Simulation summary

* reaction of the HF2⁻ anion with SiH(GeH3)(OH)–GeH3 (model compound for SiGe) that cleaves the Si–Ge linkage in water, 3 extra explicit H2O, [etchant] = 1 M, associative alternative to the lowest pathway found: PBE0-D3(BJ)/SMD//B3LYP-D4 (remark: this method missed its lab check; ωB97M-V's barriers for Ge and SiGe are far above those from measured etch rates) Gibbs energy barrier at 25 °C (largest rise from the reactants or any minimum reached first) 68.2 kJ/mol
* the aqueous cleavage of the Si-O bond of Si(OSiH3)2(NH2)-OSiH3 (a cluster model of silicon oxynitride) by H3PO4, 3 further explicit waters, etchant at 1 mol/L, an alternative to the lowest path found, associative path: LC-ωPBE-D3(BJ)/SMD//B3LYP-D4 (remark: this method missed its lab check) Gibbs energy barrier at 25 °C (largest rise from the reactants or any minimum reached first) 57.6 kJ/mol
* reaction of HF with the hafnium silicate model compound Hf(OH)3-OSi(OH)3 to break the Hf–O bond under aqueous conditions, explicit solvation by 3 extra H2O, etchant conc. 1 M, alternate mechanism to the lowest found, via initial addition of the new ligand to the metal: ωB97M-V/SMD//B3LYP-D4 (remark: this method missed its lab check; the metal has fewer neighbors than in many solids, so may react far more easily than its film; the metal may hold too few waters; ωB97M-V's barriers on metals are below measured ones; forms with a further bridge, which can be much lower, were left out) Gibbs energy barrier at 25 °C (largest rise from the reactants or any minimum reached first) 64.4 kJ/mol
* the aqueous cleavage of the Si-O bond of SiH2(SiH3)-OH (a cluster model of silicon) by F⁻, 3 further explicit waters, etchant at 1 mol/L, associative path: LC-ωPBE-D3(BJ)/SMD//B3LYP-D4 (remark: this method missed its lab check; rough, as its top isn't a saddle) Gibbs energy barrier at 25 °C (largest rise from the reactants or any minimum reached first) 86.9 kJ/mol, log10 of the Eyring rate per bond in s⁻¹ (25 °C, 1 mol/L of etchant) -2.4
* aqueous oxidation of the Ge-Si bond of GeH-Si at a corner of a ten-atom cage cut from silicon and capped with H, as on a (111) face, with Si elsewhere (a cluster model of SiGe) by peracetic acid, 3 more waters included explicitly, 1 mol dm⁻³ etchant, oxidation proceeds stepwise: r2SCAN-D4/SMD//B3LYP-D4 (remark: this method missed its lab check; ωB97M-V's barriers for Ge and SiGe are far above those from measured etch rates) Gibbs energy barrier at 25 °C (largest rise from the reactants or any minimum reached first) 83.1 kJ/mol, log10 of the Eyring rate per bond in s⁻¹ (25 °C, 1 mol/L of etchant) -1.8
* aqueous cleavage of the Si-H bond of Si-H on the dimer of a nine-atom cage cut from Si(100) and capped with H (a cluster model of silicon) by HF2⁻, 3 additional explicit water molecules, 1 M etchant, direct pathway without an adduct, not the lowest path found: LC-ωPBE-D3(BJ)/SMD//B3LYP-D4 (remark: this method missed its lab check) Gibbs energy barrier at 25 °C (largest rise from the reactants or any minimum reached first) 130.9 kJ/mol
* the aqueous cleavage of the Si-Cl bond of SiCl3-Cl by water (helped by HF), 3 further explicit waters, etchant at 1 mol/L, a second alternative to the lowest path found, associative path: ωB97M-V/C-PCM//B3LYP-D4 (remark: this method missed its lab check) Gibbs energy barrier at 25 °C (largest rise from the reactants or any minimum reached first) 61.0 kJ/mol
* the aqueous cleavage of the Zr-O bond of Zr(OH)2F-OZr(OH)3 (a cluster model of ZrO2) by H2O2 (keeping its O-O bond), 3 further explicit waters, etchant at 1 mol/L, a path on which the metal first binds the new group: ωB97M-V/C-PCM//B3LYP-D4 (remark: this method missed its lab check; a lower path may exist; the metal has fewer neighbors than in many solids, so may react far more easily than its film; the metal may hold too few waters; ωB97M-V's barriers on metals are below measured ones; forms with a further bridge, which can be much lower, were left out) Gibbs energy barrier at 25 °C (largest rise from the reactants or any minimum reached first, even off the path) 120.2 kJ/mol, log10 of the Eyring rate per bond in s⁻¹ (25 °C, 1 mol/L of etchant) -8.3
* aqueous cleavage of the Si-C bond of Si(OH)3-CH2Cl (a cluster model of a low-k film, as made or after a plasma) by water, 3 additional explicit water molecules, pure water, associative pathway, not the lowest one found: DLPNO-CCSD(T)/CBS//B3LYP-D4 plus ωB97M-V/SMD solvation (remark: this method missed its lab check) Gibbs energy barrier at 25 °C (largest rise from the reactants or any minimum reached first) 182.3 kJ/mol
* aqueous oxidation of the Si-As bond of SiH2(OH)-AsH2 (a cluster model of arsenic-doped silicon) by HO2⁻, 3 more waters included explicitly, 1 mol dm⁻³ etchant, oxidation proceeds stepwise: PBE0-D3(BJ)/SMD//B3LYP-D4 (remark: this method missed its lab check) Gibbs energy barrier at 25 °C (largest rise from the reactants or any minimum reached first) 41.9 kJ/mol, log10 of the Eyring rate per bond in s⁻¹ (25 °C, 1 mol/L of etchant) 5.5
* reaction of the HF2⁻ anion with Ge(SiH3)(OH)2–SiH3 (model compound for SiGe) that cleaves the Ge–Si linkage in water, associative attack at 1 molar etchant, with 2 more water molecules included explicitly: LC-ωPBE-D3(BJ)/SMD//B3LYP-D4 (remark: this method missed its lab check; ωB97M-V's barriers for Ge and SiGe are far above those from measured etch rates) Gibbs energy barrier at 25 °C (largest rise from the reactants or any minimum reached first) 149.5 kJ/mol, log10 of the Eyring rate per bond in s⁻¹ (25 °C, 1 mol/L of etchant) -13.4
* aqueous cleavage of the Hf-N bond of Hf(NH2)3-NHHf(NH2)3 (a cluster model of a nitrogen-rich nitride of Hf) by HCl, microsolvated by 3 additional H2O, c(preassociated etchant) = 1 mol/L, entering ligand first adds to the metal center: ωB97M-V/SMD//B3LYP-D4 (remark: this method missed its lab check; rough, as its top isn't a saddle; the metal has fewer neighbors than in many solids, so may react far more easily than its film; the metal may hold too few waters; ωB97M-V's barriers on metals are below measured ones; forms with a further bridge, which can be much lower, were left out) Gibbs energy barrier at 25 °C (largest rise from the reactants or any minimum reached first) 59.2 kJ/mol, log10 of the Eyring rate per bond in s⁻¹ (25 °C, 1 mol/L of preassociated etchant) 2.4
* hydrolysis of the Si-Si bond in Si(OH)3-SiH2OH (a cluster model of silicon) in aqueous solution, 3 additional explicit water molecules, pure water, associative pathway, not the lowest one found: LC-ωPBE-D3(BJ)/SMD//B3LYP-D4 (remark: this method missed its lab check) Gibbs energy barrier at 25 °C (largest rise from the reactants or any minimum reached first) 121.0 kJ/mol
* the aqueous oxidation of the Si-H bond of Si(OSiH3)(SiH3)2-H (a cluster model of silicon's native oxide) by peracetic acid, 3 further explicit waters, etchant at 1 mol/L, multistep oxidation: PBE0-D3(BJ)/SMD//B3LYP-D4 (remark: this method missed its lab check) Gibbs energy barrier at 25 °C (largest rise from the reactants or any minimum reached first) 92.2 kJ/mol, log10 of the Eyring rate per bond in s⁻¹ (25 °C, 1 mol/L of etchant) -3.4
* H3PO4 attack on an Al(OH)2(H2O)-OAl(OH)2(H2O) cluster representing Al2O3 with Al–O bond rupture in aqueous medium, plus 3 explicit H2O, etchant conc. 1 M, route beginning with attachment of the incoming group to the metal: r2SCAN-D4/SMD//B3LYP-D4 (remark: this method missed its lab check; the metal has fewer neighbors than in many solids, so may react far more easily than its film; the metal may hold too few waters; ωB97M-V's barriers on metals are below measured ones; forms with a further bridge, which can be much lower, were left out) Gibbs energy barrier at 25 °C (largest rise from the reactants or any minimum reached first) 47.8 kJ/mol, log10 of the Eyring rate per bond in s⁻¹ (25 °C, 1 mol/L of etchant) 4.4
* aqueous-phase scission of the Si-O linkage by HF in the Si(CH3)(OH)2-OH cluster representing a low-κ SiCOH dielectric, 3 extra explicit H2O, [etchant] = 1 M, associative alternative to the lowest pathway found: ωB97M-V/SMD//B3LYP-D4 (remark: this method missed its lab check) Gibbs energy barrier at 25 °C (largest rise from the reactants or any minimum reached first) 76.9 kJ/mol